Within DFT-PBEsol, Co substituting for Cu in MgPtCuIn [F-43m] (1 in 8) is found to have a density of states within about 0.4 eV of the Fermi level of 0.344 states/eV per atom, a spin polarisation near the Fermi level of -5.11 %, a net spin moment of the cell of 0.667 μB and a largest spin moment on one atom of 0.820 μB.
Cu substituting for Rh (site 1 of 2) in Ti6Rh7Al16 [Fm-3m] (1 in 7) was studied in DFT-r2SCAN, where its density of states within about 0.4 eV of the Fermi level equals 0.411 states/eV per atom.
Substitutional hafnium on the tantalum site in tetragonal TiTa₂ [I4/mmm] (1 in 18) was studied in HSEsol, where its density of states within about 0.4 eV of the Fermi level equals 1.215 states/eV per atom.
Substitutional lutetium on the scandium site in tetragonal LaScP [I4/mmm] (1 in 10) was studied in DFT-r2SCAN, where its density of states within about 0.4 eV of the Fermi level equals 1.103 states/eV per atom.
monoclinic IrRhCo₁₀Ni₂ [Pm] was studied in DFT-PBEsol, where its density of states within about 0.4 eV of the Fermi level equals 1.246 states/eV per atom, its spin polarisation near the Fermi level equals -47.57 %, its largest spin moment on one atom equals 1.733 μB and its energy of mixing from RhCo5Ni and IrCo5Ni in the R3m structure equals -1.653 meV/atom.
Within DFT-r2SCAN, Co substituting for Mo in γ-MoC [P-6m2] (1 in 18) is found to have a density of states within about 0.4 eV of the Fermi level of 0.268 states/eV per atom.
Within DFT-r2SCAN, substitutional aluminum on the zinc site (site 1 of 3) in orthorhombic MgLa₂Zn₄Si₃ [C222] (1 in 12) is found to have a density of states within about 0.4 eV of the Fermi level of 0.344 states/eV per atom.
Within DFT-HSE06, substitutional indium on the silver site in tetragonal SrAg₂GaSn [I4mm] (1 in 10) is found to have a density of states within about 0.4 eV of the Fermi level of 0.341 states/eV per atom.